Simulation summary

| Compound | Space group | Case | Theory | Density of states within about 0.4 eV of the Fermi level [states/eV per atom] |
|---|---|---|---|---|
| Al$_{5}$Ga$_{3}$N$_{7}$As | Cm | neutral $\mathrm{V_{Ga}}$ defect (site 1 of 3), 32-atom cell | HSE06 | 0.046 |